DFT results

DFT (PBEsol) run on RuSrGe3 in I4mm finished: ΔH_f = -0.45 eV/atom